Compound  Symmetry  Case  Method  Remark  Result
Cu$_{2}$GeTe$_{4}$Zn  Ama2, no. 40  -  LDA  doubtful: it includes the strain energy of another functional's geometry  energy relative to the I-42m order 2.014 meV/atom
Fe$_{2}$MnNi$_{2}$Pt  C2/m, no. 12  -  PET-OMat-S (machine-learned potential)  without LO-TO splitting  top optical phonon 258 cm-1
Se$_{2}$SnTe$_{2}$Zr  P2/m, no. 10  on the lattice of TiSnSe2Te2  HSE06+D3(BJ)  -  computed band gap 0.00 eV
Cu$_{5}$Ti  F$\bar{4}$3m, no. 216  -  GGA-PBEsol  -  Poisson's ratio (Hill average) 0.311; longitudinal speed of sound in a polycrystal 5.569 km/s; transverse speed of sound in a polycrystal 2.915 km/s; elastic Debye temperature 420.1 K
AgHgLiS$_{4}$Si  Pc, no. 7  -  SevenNet-l3i5 (machine-learned potential)  -  energy of formation -0.60 eV/atom
In3Ga2P5  C2  -  SCAN  -  computed smallest direct gap 1.336 eV
MnNSSc  P4/mmm, no. 123  -  LDA  -  net moment 0.81 μB/atom
Hf$_{5}$Zn$_{3}$  P4/mmm, no. 123  -2% biaxial strain in the (001) plane  OFR2  -  density of states within about 0.2 eV of the Fermi level 0.608 states/eV per atom
Li7Ni2  P-31m  -  PBEsol+DMFT  -  largest lasting moment of a d shell in the paramagnet 0.193 μB; largest instantaneous moment of a d shell 0.939 μB; mass enhancement of the quasiparticles 1.495
Al$_{4}$Fe$_{7}$Sn  P$\bar{3}$m1, no. 164  -  SevenNet-l3i5 (machine-learned potential)  -  volume 13.0 Å³/atom
Cu$_{5}$Pt$_{3}$  Cmmm, no. 65  -  GGA-PBEsol  -  elastic Debye temperature 303.0 K
C$_{16}$H$_{10}$HgN$_{4}$S$_{4}$  C2, no. 5  -1.6% biaxial strain in the (001) plane  r2SCAN+D3(BJ)  doubtful  mean electron mass 0.68 m_e